Calculated properties

formula & case & method & remark & result \\
\hline
aqueous-phase reaction of HF2⁻ with Si(SiH3)2(OH)-SiH3 (Si cluster model) that breaks the Si-Si bond & associative attack at 1 molar etchant, with 2 more water molecules included explicitly & ωB97M-V/SMD//B3LYP-D4 & this method missed its lab check & relative electronic energy of the pre-reactive complex (separated reactants set to zero) -34.7 kJ/mol; ΔEel(separated reactants → TS1, Si–F formation + 2 H transfers) 1.4 kJ/mol; electronic energy of adduct IM1 with respect to the separated reactants -18.3 kJ/mol; electronic energy of transition state 2, where the silicon–silicon bond breaks, relative to infinitely separated reactants 23.3 kJ/mol; electronic energy change from the isolated reactants to the second intermediate (bond cleaved, center bearing a new group) 10.9 kJ/mol; electronic energy of the hydrogen-transfer transition state (TS3) referenced to the infinitely separated reactants 22.5 kJ/mol \\
Si-Cl cleavage by OH⁻(aq) in SiH3-Cl & 3 additional explicit water molecules, 1 M etchant, direct pathway without adduct formation & ωB97M-V/SMD//B3LYP-D4 & this method missed its lab check & relative electronic energy of the pre-reactive complex (separated reactants set to zero) -14.1 kJ/mol; electronic energy of the product complex relative to the isolated reactants -155.0 kJ/mol \\
reaction of HF with TaO(OH)2–OTaO(OH)2 (model compound for Ta2O5) that cleaves the Ta–O linkage in aqueous solution & 3 additional explicit water molecules, 1 M etchant, pathway in which the metal first binds the incoming group & ωB97M-V/SMD//B3LYP-D4 & this method missed its lab check; includes the metal's uptake of water; the metal may hold too few waters; forms with a further bridge, which can be much lower, were left out & relative electronic energy of the pre-reactive complex (separated reactants set to zero) -102.8 kJ/mol; electronic energy of the first transition state (Ta-F bond formation) relative to the separated reactants -93.5 kJ/mol; relative electronic energy of IM1 with the bond uncleaved and a new non-water group on the metal center (separated reactants as zero) -196.7 kJ/mol; electronic energy of TS2 (2 H transfers) relative to the separated reactants -121.7 kJ/mol; electronic energy of the second intermediate (bond intact, new non-water ligand on the metal) relative to separated reactants -176.9 kJ/mol; ΔE(TS3, Ta–O cleavage) relative to isolated reactants -106.4 kJ/mol \\
Si-H bond oxidation by H2SO5 in aqueous solution (Si cluster model Si(SiH3)3-H) & 3 extra explicit H2O, preassociated etchant at 1 mol/L, concerted oxidation & ωB97M-V/SMD//B3LYP-D4 & this method missed its lab check & relative electronic energy of the pre-reactive complex (separated reactants set to zero) -18.8 kJ/mol; electronic energy of the product complex relative to the isolated reactants -454.7 kJ/mol \\
HCl-induced splitting of the Si–N bond in a water-solvated silicon nitride cluster (Si(NHSiH3)2F-NHSiH3) & 1 M pre-complexed etchant, +3 explicit H2O, associative route & ωB97M-V/SMD//B3LYP-D4 & this method missed its lab check & relative electronic energy of the pre-reactive complex (separated reactants set to zero) -37.1 kJ/mol; electronic energy of the first transition state (Si-Cl bond formation) relative to the separated reactants -28.5 kJ/mol; ΔE_elec of the intermediate (adduct) vs. separated reactants -37.2 kJ/mol; relative electronic energy of TS2 (Si-N scission, separated reactants as zero) -3.5 kJ/mol; electronic energy of the product complex relative to the isolated reactants -55.8 kJ/mol \\
aqueous cleavage of the Ge-F bond of [GeF5-F]²⁻ by acid hydrolysis with H3O⁺ & 3 extra explicit H2O, [etchant] = 1 M, dissociative mechanism & ωB97M-V/SMD//B3LYP-D4 & this method missed its lab check & relative electronic energy of the pre-reactive complex (separated reactants set to zero) -65.0 kJ/mol; electronic energy of the first transition state relative to the separated reactants (Ge-F breaks and H transfer) 7.3 kJ/mol; electronic energy of the intermediate relative to the separated reactants (with the bond broken and nothing in its place) 5.1 kJ/mol; electronic energy of transition state 2, where the germanium–oxygen bond forms, relative to infinitely separated reactants 10.0 kJ/mol; electronic energy of the product complex relative to the isolated reactants -50.7 kJ/mol \\
OH⁻-induced Ge–Ge cleavage of GeH(GeH3)F-GeH3 in water (cluster model for Ge) & associative attack at 1 molar etchant, with 3 more water molecules included explicitly & ωB97M-V/SMD//B3LYP-D4 & this method missed its lab check & relative electronic energy of the pre-reactive complex (separated reactants set to zero) -37.5 kJ/mol; electronic energy of adduct IM1 with respect to the separated reactants -75.4 kJ/mol; electronic energy change from the isolated reactants to the second intermediate (bond cleaved, center bearing a new group) -10.4 kJ/mol; electronic energy of the hydrogen-transfer transition state (TS3) referenced to the infinitely separated reactants 28.5 kJ/mol; electronic energy of the product complex relative to the isolated reactants -76.5 kJ/mol \\
reaction of H3PO4 with Si(NH2)3–N(CH3)SiH3 (model compound for SiCN) that cleaves the Si–N linkage in aqueous solution & associative attack at 1 molar etchant, with 3 more water molecules included explicitly & ωB97M-V/SMD//B3LYP-D4 & this method missed its lab check & relative electronic energy of the pre-reactive complex (separated reactants set to zero) -86.7 kJ/mol; electronic energy of the first transition state (Si–O bond formation with hydrogen transfer) with respect to the isolated reactants -62.8 kJ/mol; electronic energy of adduct IM1 with respect to the separated reactants -157.8 kJ/mol; electronic energy of TS2 (2 H transfers) relative to the separated reactants -98.0 kJ/mol; electronic energy change on forming the second intermediate (an adduct) from the isolated reactants -135.1 kJ/mol; electronic energy of TS3 (2 H transfers) relative to the separated reactants -106.9 kJ/mol \\
the aqueous oxidation of the Si-Si bond of Si(SiH3)2(OH)-SiH3 (a cluster model of silicon) by HO2⁻ & 4 further explicit waters, etchant at 1 mol/L, multistep oxidation & ωB97M-V/SMD//B3LYP-D4 & this method missed its lab check & relative electronic energy of the pre-reactive complex (separated reactants set to zero) -73.9 kJ/mol; electronic energy of the first transition state (Si-O bond formation) relative to the separated reactants -43.7 kJ/mol; ΔE_elec of the intermediate (adduct) vs. separated reactants -66.6 kJ/mol; electronic energy of the second transition state relative to the separated reactants (Si-O forms, Si-Si breaks, O-O breaks and H transfer) -45.3 kJ/mol; electronic energy of the product complex relative to the isolated reactants -588.1 kJ/mol \\
the aqueous oxidation of the Si-Si bond of SiH(SiH3)2-SiH3 (a cluster model of silicon) by H2SO5 & 3 further explicit waters, etchant at 1 mol/L, its parts already together, one-step oxidation & ωB97M-V/SMD//B3LYP-D4 & this method missed its lab check & relative electronic energy of the pre-reactive complex (separated reactants set to zero) -23.2 kJ/mol; electronic energy of the product complex relative to the isolated reactants -517.5 kJ/mol \\
the aqueous cleavage of the Si-Si bond of SiH2(OH)-SiH2BH3⁻ (a cluster model of boron-doped silicon) by F⁻ & 3 further explicit waters, etchant at 1 mol/L, associative path & ωB97M-V/SMD//B3LYP-D4 & this method missed its lab check; continuum solvation is poor at so high a charge & relative electronic energy of the pre-reactive complex (separated reactants set to zero) -44.4 kJ/mol; electronic energy of the first transition state (Si-F bond formation) relative to the separated reactants -7.2 kJ/mol; ΔE_elec of the intermediate (adduct) vs. separated reactants -18.1 kJ/mol; electronic energy of the second transition state relative to the separated reactants (Si-Si breaks and 2 H transfers) 64.9 kJ/mol; electronic energy of the product complex relative to the isolated reactants -127.7 kJ/mol \\
Ga–O scission by HCl(aq) in a cluster model of In, Ga, Zn or Sn oxide such as IGZO or ITO (Ga(OH)2(H2O)–OIn(OH)2(H2O)) & via initial addition of the incoming ligand to the metal, 1 M etchant as a preformed complex, 3 added explicit waters & ωB97M-V/SMD//B3LYP-D4 & this method missed its lab check; includes the metal's uptake of water; the metal may hold too few waters; forms with a further bridge, which can be much lower, were left out & relative electronic energy of the pre-reactive complex (separated reactants set to zero) -163.6 kJ/mol; electronic energy ΔE of the intact-bond intermediate with a new non-aqua ligand on the metal, measured from the isolated reactants -144.3 kJ/mol; relative electronic energy of TS2 (Ga-O scission, separated reactants as zero) -127.2 kJ/mol; electronic energy of the product complex relative to the isolated reactants -126.4 kJ/mol \\